Simulation summary

At the rev-vdW-DF2//r²SCAN+rVV10 level, MoO2Cl2 adsorbed on a full inhibitor layer of (dimethylamino)trimethylsilane (bound by SiMe3(NMe2) + H* → SiC3H9* + C2H7N; 3.3 per nm²), less one molecule per cell, on Si₀.₅Ge₀.₅(100) with Si-OH and Ge-H on every dimer, zigzagging between the two sides of the row (1.22 nm² supercell) (remark: not checked against measurements; one random arrangement of the alloy) shows a molecular adsorption energy (negative if bound) of -0.66 eV.
At the rev-vdW-DF2//r²SCAN+rVV10 level, HfCl4 adsorbed on a full inhibitor layer of (tert-butyl)(dimethylamino)dimethylsilane (bound by SiMe2(tBu)(NMe2) → SiC8H20N* + ½ H2; 2.0 per nm²) on bare (110) face of tungsten (1.48 nm² supercell) (remark: not checked against measurements; it binds more strongly between the inhibitors) shows a molecular adsorption energy (negative if bound) of -0.45 eV.
According to r²SCAN+rVV10, TiI4 adsorbed on a full inhibitor layer of butanethiol (bound by BuSH → C4H9S* + ½ H2; 5.6 per nm²) on clean TiN(100) (1.78 nm² supercell) (remark: not checked against measurements; its electronic state is in doubt; the reference layer relaxed to a lower form) has a molecular adsorption energy (negative if bound) of -0.46 eV.
According to rev-vdW-DF2//r²SCAN+rVV10, tricarbonyl(trimethylenemethane)ruthenium adsorbed on a full inhibitor layer of (dimethylamino)dimethyl(octyl)silane (bound by SiMe2(nOct)(NMe2) + H* → SiC10H23* + C2H7N; 2.8 per nm²), less one molecule per cell, on amorphous SiO₂ surface with an OH density of 4.1 nm⁻² (1.45 nm² supercell) (remark: not checked against measurements; one patch of a glass that a learned potential made; the reference layer relaxed to a lower form; the slab has a lower form) has a molecular adsorption energy (negative if bound) of -0.62 eV.
According to r²SCAN+rVV10, (cyclopentadienyl)trimethoxohafnium adsorbed on a full inhibitor layer of acetylacetone (enol) (bound by Hacac → C5H7O2* + ½ H2; 2.7 per nm²), less one molecule per cell, on bare (111) face of copper (1.48 nm² supercell) (remark: not checked against measurements; the inhibitors move aside, over an unknown barrier) has a molecular adsorption energy (negative if bound) of -0.93 eV.
At the optB88-vdW//r²SCAN+rVV10 level, MoCl5 adsorbed on a full inhibitor layer of hexanethiol (bound by HexSH → C6H13S* + ½ H2; 5.9 per nm²) on bare Mo(110) (1.54 nm² cell) (remark: not checked against measurements; the adsorbed precursor is ionized, so this holds only at about one per cell) shows a molecular adsorption energy (negative if bound) of -1.34 eV.
At the r²SCAN+rVV10 level, tetrakis(dimethylamido)hafnium adsorbed on a full inhibitor layer of ethanol (bound by EtOH → C2H5O* + H*; 5.1 per nm²), less one molecule per cell, on bare C54-TiSi2(001) (1.57 nm² cell) (remark: not checked against measurements; the slab has a lower form) shows a molecular adsorption energy (negative if bound) of -0.83 eV.
At the r²SCAN+rVV10 level, MoO2Cl2 adsorbed on a full inhibitor layer of (dimethylamino)trimethylsilane (bound by SiMe3(NMe2) → SiC5H14N* + ½ H2; 2.2 per nm²) on bare (101̄0) face of ruthenium (0.92 nm² supercell) (remark: not checked against measurements; r2SCAN+rVV10's magnetism here may be an artefact) shows a molecular adsorption energy (negative if bound) of -3.83 eV.
At the HSE06-D3(BJ)//r²SCAN+rVV10 level, bis(acetylacetonato)dioxomolybdenum adsorbed on Cu2O(100) with 5.6 bridging OH per nm² (a model of copper's native oxide) (1.43 nm² cell) (remark: not checked against measurements; crowded by its periodic images; its electronic state is in doubt) shows a molecular adsorption energy (negative if bound) of -1.34 eV.
At the optB88-vdW//r²SCAN+rVV10 level, MoCl5 adsorbed on a full inhibitor layer of (dimethylamino)trimethylsilane (bound by SiMe3(NMe2) + H* → SiC3H9* + C2H7N; 3.1 per nm²), less one molecule per cell, on HfO₂(1̄11) (monoclinic, hydroxylated, terminal OH 2.3/nm², bridging OH 2.3/nm²) (1.31 nm² supercell) (remark: not checked against measurements; the reference layer relaxed to a lower form) shows a molecular adsorption energy (negative if bound) of -1.21 eV.
At the rev-vdW-DF2//r²SCAN+rVV10 level, tetrakis(dimethylamido)hafnium adsorbed on a full inhibitor layer of octylphosphonic acid (bound by OctPO3H2 + NH2* → PC8H18O3* + NH3; 4.3 per nm²), less one molecule per cell, on amorphous Si3N4 with 4.3 NH2 and 4.3 NH per nm² (1.16 nm² cell) (remark: not checked against measurements; one patch of a glass that a learned potential made; the reference layer relaxed to a lower form; the slab has a lower form) shows a molecular adsorption energy (negative if bound) of -0.60 eV.
According to optB88-vdW//r²SCAN+rVV10, MoO2Cl2 adsorbed on a full inhibitor layer of pinacolborane (bound by HBpin + H* → BC6H12O2* + H2; 2.7 per nm²) on amorphous Al₂O₃ surface with an OH density of 7.2 nm⁻² (1.11 nm² supercell) (remark: not checked against measurements; one patch of a glass that a learned potential made; the slab has a lower form) has a molecular adsorption energy (negative if bound) of -0.76 eV.